Simulation summary

CdTeMoO₆, two-dimensional structure, +1% biaxial strain in its plane | HSE06@PBE | electron affinity: 4.03 eV
SiP, two-dimensional structure, on the lattice of GeP | LAK | electron affinity: 3.89 eV